According to r2SCAN+rVV10, C12H8N2O5 (C2/c) has an electrons per atom (filled shells, N 2p) of 1.9 and a band centre from the valence band top (filled shells, N 2p) of -7.92 eV.
At the r2SCAN+rVV10 level, PdAuBi4 (P21/c) shows a nearest neighbours (Pd–Bi) of 2.76 Å and a nearest neighbours (Au–Bi) of 2.85 Å.
At the r2SCAN+rVV10 shifted to the HSE06 gap level, Cs2Cu2TiS4 (P42/mcm) shows a refractive index at long wavelengths of 2.30, an electronic permittivity of 5.27, a refractive index at 589 nm of 2.45, a birefringence at long wavelengths of 0.180, a birefringence at 589 nm of 0.242 and an onset of direct absorption at 1 per μm of 3.02 eV.
At the r²SCAN level, NiPd7Pt4 (P-3m1) shows a net magnetic moment of 0.1 μB/atom.